Simulation summary

At the r2SCAN+rVV10 level, initially unpassivated palladium (111) surface with fluorine adsorbed to an areal density of 1.3 atoms/nm² (A = 0.79 nm² per surface cell) (remark: its electronic state is in doubt; r2SCAN+rVV10's magnetism here may be an artefact) shows an average net Bader charge of F adatoms in fcc hollows, each bound to 3 Pd of -0.64 e and an average d(F–Pd) (added F at fcc site, bound to 3 Pd) of 2.235 Å.